BaPdSi (P213), (110) surface
functional: r2SCAN meta-GGA
remark: on (110), S next to Ba, H to Pd
kinetic barrier to dissociation of surface-bound H2S with the r2SCAN meta-GGA: 0.05 eV
r2SCAN transition-state energy for H2S dissociation: -0.655 eV

ScPd5Ge(112) surface (P4/mmm)
functional: r2SCAN meta-GGA
remark: on (112), next to Pd
kinetic barrier to dissociation of surface-bound H2S with the r2SCAN meta-GGA: 0.05 eV
r2SCAN transition-state energy for H2S dissociation: -0.72 eV